Calculated properties

Within GGA-PBEsol, the (100) surface of MnAuAg [I4mm] (6.6 Å film) is found to have a net moment of 1.43 μB per atom.